DFT results

We ran r2SCAN on Cd migration by the interstitial mechanism in Ta2C (P-3m1) (remark: not checked against measurements) and found that its migration barrier (within the (001) plane) is 3.54 eV, its upper bound on the migration barrier (in all three dimensions) is 4.09 eV, its solution energy at the highest saddle (against bulk Cd) is 12.35 eV, its energy of the true interstitial above the lowest form, where it takes a host atom's site is 0.51 eV and its migration barrier as a true interstitial, never resting on a host atom's site is 3.03 eV.
We ran PBEsol on r2SCAN geometries on vacancy-mediated Ge diffusion in tungsten (Pm-3n, cubic) (on W's site, paired with a vacancy of W) (remark: not checked against measurements) and found that its migration barrier (in all three dimensions) is 2.75 eV, its top of the highest hop in which the guest moves (above the lowest guest-vacancy pair) is 1.49 eV and its solute-vacancy binding energy (positive if they attract) is 0.42 eV.